crystal & space group & system & functional & remark & result \\
\hline
Cd4SeS3 & Pmn21 & In on Cd's site, site 4b at 0.24 0.66 0.98 & HSE06 & - & (+1/0) thermodynamic transition level above the valence band edge 2.02 eV; (+1/0) thermodynamic transition level below the conduction band edge 0.03 eV \\
Ti$_3$O$_3$N$_2$ & No. 8 & $\mathrm{S_{N}}$ defect, site at 0.82 0 0.06, multiplicity 2, Wyckoff letter a & r2SCAN with HSE06 band edges & - & (+1/0) thermodynamic transition level above the valence band edge 2.96 eV; (+1/0) thermodynamic transition level below the conduction band edge 0.01 eV \\
Ir$_2$GaBiS$_6$ & No. 11 & $\mathrm{F_{S}}$ defect, 2e Wyckoff site, (x, y, z) = (0.05, 0.25, 0.8) & HSE06 & - & (+1/-1) thermodynamic transition level above the valence band edge 0.86 eV; (+1/-1) thermodynamic transition level below the conduction band edge 0.79 eV \\
Hf$_2$N$_2$Se & No. 194 & $\mathrm{Al_{Hf}}$ defect & r2SCAN with HSE06 band edges & - & (0/-1) thermodynamic transition level above the valence band edge 0.01 eV; (0/-1) thermodynamic transition level below the conduction band edge 1.46 eV \\
TiBa$_2$S$_4$ & No. 11 & $\mathrm{N_{S}}$ defect, 4f site at (-0.01, 0.01, 0.72) & r2SCAN+rVV10 with HSE06 band edges & - & (+2/+1) thermodynamic transition level above the valence band edge 0.21 eV; (+2/+1) thermodynamic transition level below the conduction band edge 3.09 eV; (+1/-1) thermodynamic transition level above the valence band edge 1.03 eV; (+1/-1) thermodynamic transition level below the conduction band edge 2.27 eV \\
quartz (SiO$_2$) & No. 154 & $\mathrm{O_{i}}$ defect & HSE06 & - & (+1/0) thermodynamic transition level above the valence band edge 1.04 eV; (+1/0) thermodynamic transition level below the conduction band edge 6.77 eV; (0/-1) thermodynamic transition level above the valence band edge 4.11 eV; (0/-1) thermodynamic transition level below the conduction band edge 3.70 eV; (-1/-2) thermodynamic transition level above the valence band edge 4.86 eV; (-1/-2) thermodynamic transition level below the conduction band edge 2.95 eV \\
TiZr$_3$Pb$_4$O$_{12}$ & No. 8 & $\mathrm{V_{O}}$ defect, site at 0.2 0 0.1, multiplicity 2, Wyckoff letter a & HSE06 & further charges may be stable; The perfect crystal gains by a distortion that a defect or a carrier set off in another calculation, so it is probably unstable at 0 K, and these numbers are for the undistorted form & (+2/0) thermodynamic transition level above the valence band edge 2.86 eV; (+2/0) thermodynamic transition level below the conduction band edge 1.12 eV \\
Mg$_8$B$_5$N$_{10}$I & No. 74 & $\mathrm{I_{N}}$ defect, crystallographic position 16j, x/a = 0.14, y/b = 0.12, z/c = 0.1 & HSE06 & further charges may be stable & (+2/0) thermodynamic transition level above the valence band edge 1.11 eV; (+2/0) thermodynamic transition level below the conduction band edge 2.82 eV \\
SnHgAg$_2$Se$_3$S & No. 8 & $\mathrm{V_{Se}}$ defect, site at 0.65 0 0.22, multiplicity 2, Wyckoff letter a & HSE06 & further charges may be stable & (+2/0) thermodynamic transition level above the valence band edge 0.25 eV; (+2/0) thermodynamic transition level below the conduction band edge 0.36 eV \\
Ba3Nb2O2(PO4)4 & P-1 & C on O's site, site 2i at 0.05 0.19 0.22 & r2SCAN with HSE06 band edges & further charges may be stable & (-1/-2) thermodynamic transition level above the valence band edge 3.79 eV; (-1/-2) thermodynamic transition level below the conduction band edge 1.11 eV \\
NH$_4$CsF$_2$ & No. 62 & $\mathrm{H_{i}}$ defect & HSE06 & - & (+1/-1) thermodynamic transition level above the valence band edge 5.50 eV; (+1/-1) thermodynamic transition level below the conduction band edge 2.22 eV \\
NbGaBa$_2$O$_6$ & No. 225 & $\mathrm{V_{O}}$ defect & DD-RSH-CAM & - & (+2/+1) thermodynamic transition level above the valence band edge 3.98 eV; (+2/+1) thermodynamic transition level below the conduction band edge 1.86 eV; (+1/0) thermodynamic transition level above the valence band edge 4.17 eV; (+1/0) thermodynamic transition level below the conduction band edge 1.67 eV; (0/-1) thermodynamic transition level above the valence band edge 4.50 eV; (0/-1) thermodynamic transition level below the conduction band edge 1.34 eV \\
wurtzite AlN & No. 186 & $\mathrm{V_{Al}}$–$\mathrm{V_{N}}$ & r2SCAN & at or just beyond a band edge in HSE06 & (-2/-3) thermodynamic transition level above the valence band edge 5.28 eV \\
cubic In$_2$O$_3$ & - & $\mathrm{Ga_{In}}$–$\mathrm{N_{O}}$ & PBE0 & - & (+3/+2) thermodynamic transition level above the valence band edge 1.59 eV; (+2/+1) thermodynamic transition level above the valence band edge 2.31 eV; (+1/0) thermodynamic transition level above the valence band edge 2.33 eV; (0/-1) thermodynamic transition level above the valence band edge 2.44 eV \\
2H-CuScO2 & P63/mmc & interstitial O & r2SCAN with HSE06 band edges & - & (+1/0) thermodynamic transition level above the valence band edge 0.65 eV; (+1/0) thermodynamic transition level below the conduction band edge 3.02 eV; (0/-1) thermodynamic transition level above the valence band edge 1.63 eV; (0/-1) thermodynamic transition level below the conduction band edge 2.03 eV; (-1/-2) thermodynamic transition level above the valence band edge 2.29 eV; (-1/-2) thermodynamic transition level below the conduction band edge 1.38 eV \\
Al4SnO7 & Pmn21 & interstitial O & r2SCAN with HSE06 band edges & - & (0/-2) thermodynamic transition level above the valence band edge 2.27 eV; (0/-2) thermodynamic transition level below the conduction band edge 2.40 eV \\